InGaZnO4 in a low-density amorphous state at 5.24 g/cm³, O atom (neighbours Ga at 1.85 Å (which has 5 O), Zn at 1.85 Å (4 O), In at 2.11 Å (5 O)), defect-free, quenched sample 7, 1 eV broadening, energy scale calibrated to ZnO's measured peak by r²SCAN with half a core hole (remark: not checked against measurements; a learned potential made the glass) -> cross section at the 1st of 2 maxima in the O K-edge NEXAFS spectrum 1.41 Mb, O K-edge absorption cross section at the 2nd of 2 peaks 0.41 Mb